rhombohedral BaIrRh2In4 (space group R-3m, rhombohedral) by DFT-r2SCAN => lattice parameter a 4.509 angstrom, lattice parameter c 30.85 angstrom, calculated density 9.123 g cm⁻³, average nearest-neighbor distance ⟨dNN⟩ 2.844 angstrom, shortest Ir–neighbor distance in the first coordination shell 2.772 angstrom, maximum distance from Ir to its first-shell neighbors 2.785 angstrom